Computed values

formula, symmetry, method, result
hexagonal Ba2Pt7Ga12 intermetallic, "P-6, hexagonal", r²SCAN, E_f -0.72 eV atom⁻¹
monoclinic RbNaTe5 (rubidium sodium telluride), "Cm, monoclinic", r²SCAN+rVV10 shifted to the HSE06 gap, computed excess of the optical onset over the energy gap 0.52 eV; direct absorption onset at α = 10 μm⁻¹ 1.33 eV; direct absorption coefficient at 589 nm 47 per μm; photovoltaic efficiency limit of a 0.5 μm film from direct optical transitions 9.6 %
rhombohedral AgTi3Se6 (silver titanium selenide), "R-3, rhombohedral", r²SCAN, single-crystal elastic constant C11 118 GPa; single-crystal elastic constant C12 33.1 GPa; single-crystal elastic constant C13 21.8 GPa; single-crystal elastic constant C33 52.1 GPa; single-crystal elastic constant C44 13.1 GPa; single-crystal elastic constant C14 -0.2 GPa
orthorhombic Y2SnSe4 (yttrium tin selenide), "Cmcm, orthorhombic", HSE, computed direct gap Eg^dir 2.05 eV; computed Eg (with SOC) 1.51 eV; computed minimum direct band gap with spin-orbit coupling 2.02 eV
LaAgAu2Al2, P-3m1, r²SCAN, hyperbolic bandwidth 0.00 eV; absorptive part ε2 of the interband dielectric function averaged from 800 to 2500 nm 31
monoclinic Cs6GaBi3 intermetallic, "P21/m, monoclinic", r²SCAN+rVV10, 5p orbital population per Cs atom (occupied states) 6.0; Cs 5p-band center vs. VBM (occupied states) -9.98 eV; 4s orbital population per Ga atom (occupied states) 1.2; Ga 4s-band center vs. VBM (occupied states) -5.79 eV; 4p orbital population per Ga atom (occupied states) 2.0; 6s orbital population per Bi atom (occupied states) 1.7
FeIr2Pt, I-4m2, r²SCAN, ρλ product along the least favorable axis 13.8 ×10⁻¹⁶ Ω m²; spin polarization of the current -8 %
rhombohedral YMg2Pd4Al intermetallic, "R-3m, rhombohedral", r²SCAN, Pd–Al nearest-neighbor distance 2.52 angstrom; Mg–Pd nearest-neighbor distance 2.64 angstrom; Y–Pd nearest-neighbor distance 2.91 angstrom
rhombohedral Hf2V3Al intermetallic, "R-3m, rhombohedral", r²SCAN, DOS(EF) (with SOC) 1.01 per eV per atom; atomisation energy per atom including spin-orbit effects 5.06 eV atom⁻¹
cubic LiAc2FeO6 (lithium actinium iron oxide), "Fm-3m, cubic", r²SCAN+U, energy above the convex hull 0.0 meV atom⁻¹; crystal density 8.59 g cm⁻³; formation energy with SOC -2.767 eV atom⁻¹
monoclinic Mg2Nb2VO8 (magnesium niobium vanadium oxide), "C2/c, monoclinic", r²SCAN+U, bulk modulus B0 151 GPa
tetragonal CaScSn6 intermetallic, "P4/mmm, tetragonal", r²SCAN, ε1 at 633 nm -23; imaginary relative permittivity (2nk) at 633 nm 27
orthorhombic ScGe (scandium germanide), "Pnma, orthorhombic", r²SCAN, smallest germanium–germanium separation d_min 2.58 angstrom; Sc–Ge nearest-neighbor distance 2.75 angstrom
tetragonal SrHBr, "P4/nmm, tetragonal", r²SCAN shifted to the HSE06 gap, long-wavelength index of refraction 1.89; optical dielectric constant 3.57; index of refraction at 589 nm 1.93; birefringence in the long-wavelength limit 0.000; birefringence at 589 nm 0.004; Abbe number 30
monoclinic Pd2IrTe4 (palladium iridium telluride), "C2/m, monoclinic", r²SCAN, reflectivity (450 nm) 52 %; reflectivity (550 nm) 54 %; reflectivity (633 nm) 57 %; reflectivity (650 nm) 58 %
tetragonal Cu2ErPrO2S2, "P4mm, tetragonal", r²SCAN, effective mass of holes in the a–b plane 0.96 m0; effective mass of holes in the c direction 4.2 m0